With DFT (PBEsol), we obtain for GeSiCSn (Cm, #8) (remark: doubtful: it includes the strain energy of another functional's geometry) a heat of formation of 0.42 eV per atom. With MACE-MPA-0 (machine-learned potential), we obtain for Mn3CuAu2Sn2 (Amm2, #38) a heat of formation of 0.06 eV per atom. With DFT (PBEsol), we obtain for vacancy-ordered double perovskite rubidium hexaiodoplatinate a heat of formation of -0.99 eV per atom. With LAK, we obtain for ZrNi4As2 (P42/mnm) (remark: doubtful: it includes the strain energy of another functional's geometry) a heat of formation of -0.48 eV per atom. With DFT (PBEsol), we obtain for beryllium oxide (P42/mnm, #136) a heat of formation of -2.83 eV per atom. As measured, BeO (P63mc) has a formation enthalpy of -3.1 eV/atom (298 K). Calculations on Rb2KF3 (C2/c) with PBE+D3(BJ) (remark: doubtful: it includes the strain energy of another functional's geometry) yield a heat of formation of -2.77 eV per atom. Calculations on SRO (Cmcm, #63) with DFT-LDA (remark: doubtful: it includes the strain energy of another functional's geometry) yield a heat of formation of -2.16 eV per atom. With DFT (PBEsol), we obtain for KInSe2 (I-42d, #122) a heat of formation of -0.83 eV per atom. Calculations on NbSSe (P63mc, #186) with PW91 (remark: doubtful: it includes the strain energy of another functional's geometry) yield a heat of formation of -0.96 eV per atom. With DFT-LDA, we obtain for palladium diarsenide (C2/c, #15) a heat of formation of -0.29 eV per atom. Calculations on Sb2SeTe2 (R3m, #160) with PET-OMat-S (machine-learned potential) (remark: doubtful: it includes the strain energy of another functional's geometry) yield a heat of formation of -0.13 eV per atom. Calculations on ordered Hf0.25Zr0.75Se2 (C222, #21) with DFT (r2SCAN) yield a heat of formation of -1.43 eV per atom. Calculations on CdHgSTe (Pmm2, #25) with PBE+D3(BJ) (remark: doubtful: it includes the strain energy of another functional's geometry) yield a heat of formation of -0.30 eV per atom. With PBE+D3(BJ), we obtain for Bi5SbTe5Se (P3m1, #156) a heat of formation of -0.20 eV per atom. Calculations on 2H-tin disulfide with DFT-LDA (remark: doubtful: it includes the strain energy of another functional's geometry) yield a heat of formation of -0.52 eV per atom. When SnS2 (P-3m1) is measured, the formation enthalpy is -167 kJ/mol (298 K). Calculations on a 2D slab of Bi2Sb2Se3Te3 (Cm, #8) (1 layer) with r²SCAN+D3(BJ)-ATM yield a heat of formation of -0.19 eV per atom.